formula, symmetry, case, method, remark, result, experiment
chalcopyrite CuBSe2, I-42d, "W substituting for Cu, 1 in 8", DFT-PBEsol, -, calculated largest energy gap near the Fermi level 0.289 eV; calculated energy gap between occupied and unoccupied states 0.000 eV, -
cubic YScPd2, Fm-3m, "(110)-oriented surface, 9.5-Å-thick slab", DFT-r2SCAN, -, electron work function 3.23 eV, -
hexagonal PdNiGe, P-62m, "(10-10)-oriented surface, 10.8-Å-thick slab", HSE12s, doubtful: it includes the strain energy of another functional's geometry, surface energy per unit area 1.61 J/m², -
Pb4CdS5, Immm, "(100) surface, 4.1 Å film", HISS, doubtful: it includes the strain energy of another functional's geometry, surface energy per unit area 0.18 J/m², -
PbCd3S4, Cm, "(010) surface, 4.2 Å film", DFT-HSE06, -, calculated minimum direct band gap 3.310 eV, -
tetragonal MoPd3, I4/mmm, -, SevenNet-0 (machine-learned potential), -, Hill-averaged shear modulus GH 37.40 GPa; Young's modulus E in the Hill approximation 105.5 GPa; C11 212.4 GPa; C12 194.8 GPa; C13 175.5 GPa; C33 240.9 GPa, -
tetragonal TiRh2Ni, P4/mmm, "point defect Cu_{Ni}, 1 of 8 replaced", DFT-r2SCAN, -, lattice parameter a 3.837 Å; unit-cell edge length c 3.579 Å; average distance from the impurity site to the 12 nearest atoms 2.668 Å; volume change per atom 0.312 %, -
orthorhombic LuPdSi, Fdd2, -, DFT-r2SCAN, -, volume 19.2 Å³ per atom, -
rhombohedral As2SSe2, R-3m, "nanosheet, 2-layer stack", TM, -, ionization potential 5.15 eV, -
tetragonal MgF2, -, -, HISS, -, calculated band-gap energy 10.72 eV, band gap 12.0 eV
orthorhombic SrHfO3, Cmcm, -, r2SCANh, -, calculated band-gap energy 4.68 eV, "SrHfO3 (cubic perovskite, Pm-3m): band gap 6.1 eV"
tetragonal CaZnSiGeN4, I-4, -, WC, -, conduction-band effective mass 0.27 m0, -
rhombohedral BaSr2V2O8, R3m, -, PET-OMAD-S+D3(BJ) (machine-learned potential), -, "Hill-averaged shear modulus GH 30.68 GPa; Young's modulus E in the Hill approximation 82.61 GPa; frequency of the highest optical mode at Γ in the computed cell 904.5 cm⁻¹; Poisson's ratio (Voigt–Reuss–Hill average) 0.346; polycrystalline longitudinal elastic wave velocity vl 5.152 km/s; speed of sound (shear waves, polycrystal) 2.498 km/s", -
orthorhombic Ge8SiC, Imm2, -, r2SCAN+D3(BJ)-ATM, -, DOS near EF (about ±0.4 eV) 0.068 states/eV per atom, -
NiWP2, P63/mmc, "(10-10) surface, 14.4 Å film", r2SCAN+rVV10, -, electron work function 5.13 eV, -
rhombohedral ordered Si0.5Ge0.25Sn0.25, R-3m, "point defect Co_{Si} (next to 3 Ge and 1 Sn), 1 of 16 replaced", DFT-r2SCAN, -, lattice parameter a 4.075 Å; unit-cell edge length c 39.99 Å; average distance from the impurity site to the 4 nearest atoms 2.353 Å; volume change per atom -1.296 %, -
Cs4AsP5, Cm, -, DFT-PBEsol, -, volume 35.4 Å³ per atom, -
CoPd2, C2/m, "(100) surface, 9.7 Å film", DFT-r2SCAN, -, surface energy per unit area 1.83 J/m², -
tetragonal SrCo4Ge6, I-42m, -, SevenNet-0 (machine-learned potential), -, formation energy per atom -0.34 eV/atom, -
wurtzite-stannite MgCu2SiS4, -, "point defect B_{Si}, 1 of 4 replaced", DFT-r2SCAN, -, calculated largest energy gap near the Fermi level 2.411 eV; calculated energy gap between occupied and unoccupied states 0.000 eV, "undoped MgCu2SiS4 (orthorhombic, Pmn21): band gap 3.2 eV"
Ba8CuGa2, C2/m, "(001) surface, 15.0 Å film", DFT-HSE06, doubtful: it includes the strain energy of another functional's geometry, surface energy per unit area 0.37 J/m², -
Zr3AlC2 MAX phase, -, "point defect Ge_{C}, 1 of 12 replaced", DFT-r2SCAN, -, substitutional energy 2.71 eV, -
hexagonal BaCaNi4Ge2, P-6m2, "(11-20)-oriented surface, 6.1-Å-thick slab", HSE12s, doubtful, DOS near EF (about ±0.2 eV) 0.495 states/eV per atom, -
tetragonal TiTaWRu, P4mm, "(110)-oriented surface, 13.3-Å-thick slab", DFT-r2SCAN, -, surface energy per unit area 2.98 J/m², -
AlIn3SbTe3, Immm, -, PET-MAD-S 1.6 (machine-learned potential), -, B0 47 GPa, -
tetragonal ordered MgS0.5Se0.5, I-42d, "(110)-oriented surface, 10.2-Å-thick slab", DFT-HSE06, -, mean nearest-neighbour (NN) spacing 2.437 Å; film thickness measured between the outermost atomic centers 8.511 Å; min. internuclear distance 2.354 Å, -
orthorhombic Mn5FeCo6, Cmmm, "(010)-oriented surface, 11.9-Å-thick slab", HISS, doubtful: it includes the strain energy of another functional's geometry, surface energy per unit area 1.00 J/m², -
LaNi2O4, I41/a, "neutral O vacancy, 28-atom cell, from the pure elements", DFT-PBEsol, doubtful, E_form 3.15 eV, -
orthorhombic BaSrSi, Pnma, -, DFT-PBEsol, -, B0 30 GPa, -
orthorhombic In2Al3P2As3, Imm2, "(100)-oriented surface, 4.1-Å-thick slab", DFT-HSE06, -, calculated minimum direct band gap 2.374 eV, -
Ca3Sc2HfAs6, C2/m, "(010) surface, 11.8 Å film", DFT-r2SCAN, -, ionization potential 4.20 eV, -
cubic Co4AgSe8, F-43m, "(001)-oriented surface, 14.9-Å-thick slab", DFT-HSE06, -, calculated band-gap energy 0.00 eV, -